I-42d CdSnP2(110) on P-4m2 AlInAs2(112) [zincblende (110)], fit 2 | HSE06 (remark: not checked against measurements) | valence-band edge of CdSnP2 above that of AlInAs2: -0.18 eV | conduction-band edge of CdSnP2 above that of AlInAs2: -0.39 eV
BaSnO3/YLuO3 heterojunction, strained to YLuO3 (001) | a dielectric-dependent hybrid + SOC (remark: this method failed a lab check: barrier for electrons) | conduction-band edge of YLuO3 above that of BaSnO3: 4.042 eV
AgSbO3/K0.5Ag0.5TaO3 heterojunction, strained to AgSbO3 (001) | a dielectric-dependent hybrid + SOC (remark: this method failed a lab check: barrier for electrons) | conduction-band edge of K0.5Ag0.5TaO3 above that of AgSbO3: 2.112 eV
cubic FeNi3(111) on top of hexagonal BaAgSb(0001) | r2SCAN+rVV10 with HSE06 band edges (remark: this method failed a lab check: a barrier's change between two metals on one substrate) | electron Schottky barrier: 0.82 eV | hole Schottky barrier: -0.47 eV
cubic SiC2N4(100) (distorted by relaxation) on phosphorene | r2SCAN+rVV10 (remark: this method missed its lab check) | bulk-crystal electronic permittivity of the film material in the film's out-of-plane direction: 2.49
amorphous Sr0.9Lu0.1O1.05 on 4H-SiC | r2SCAN with hybrid band edges (remark: a learned potential made the glass; this method failed a lab check: barrier for electrons) | ΔEc (Sr0.9Lu0.1O1.05 minus 4H-SiC): -0.625 eV
Fm-3m Pd(100) on Pnma Sb2Se3(100) | r2SCAN+rVV10 with HSE06 band edges (remark: this method failed a lab check: a barrier's change between two metals on one substrate) | electron Schottky barrier: 1.04 eV | hole Schottky barrier: 0.30 eV
a-ZrO2 with a CuNb metal gate | r²SCAN (remark: a learned potential made the glass; this method failed a lab check: effective work function on HfO₂) | Φm,eff: 4.024 eV